First-principles data

| formula | space group | case | theory | remark | work function Φ [eV] | experiment |
|---|---|---|---|---|---|---|
| zirconium ditelluride | P-3m1 | 2D slab, 1-layer-thick film | DFT (LDA) | - | 5.10 | - |
| WRuO4 | Cmmm | (010) surface, 3.4 Å film | DFT-PBE | - | 5.83 | - |
| carbon | R-3m | 2D slab, 2 layers thick | LAK | doubtful | 4.24 | C (graphene): work function = 4.5 eV (monolayer, pristine, undoped) |
| FeTi2S2Se2 | C2/m | (001) face, thickness t = 10.5 Å | DFT-PBEsol | doubtful | 4.81 | - |
| TaN | - | (10-10) film, about 7 Å thick, with Ru for the outermost Ta | revPBE | - | 4.40 | - |
| silver bismuth sulfide | R-3m | (11-20) face, thickness t = 6.1 Å | DFT-PBE | - | 4.52 | - |
| PtCu | - | film, in (11-20) orientation,, ~10 Å thick ({110} of the parent cubic lattice), outermost Cu replaced by Ag | DFT-PBE | - | 4.64 | - |
| Y3Au2 | - | (100) film, about 8 Å thick | DFT-PBEsol | - | 3.49 | - |
| NiPdSi2 | P21 | (100) surface, 4.5 Å film | DFT-r2SCAN | - | 4.79 | - |
| B3As2Sb | P3m1 | (11-20) face, thickness t = 5.2 Å | WC | - | 5.11 | - |
| γ-Nb4N3 | I4/mmm | (100) surface, 4.4 Å film | DFT-PBEsol | - | 3.25 | - |
| EuCo2As2 | I4/mmm | (101) face, thickness t = 11.1 Å | DFT-PBEsol | - | 4.57 | - |
| PdNiGeSi | P21 | (001) face, thickness t = 11.1 Å | DFT-r2SCAN | - | 4.55 | - |
| ZrTiInN | P-6m2 | (11-20) surface, 8.0 Å film | DFT-PBE | - | 3.38 | - |
| YScN2 | - | film, in (100) orientation,, thickness ≈ 8 Å, indexed as {110} in the underlying cubic cell | DFT-PBE | - | 2.79 | - |
| TiTaWMo | Cmm2 | (010) face, thickness t = 9.1 Å | DFT (LDA) | - | 4.94 | - |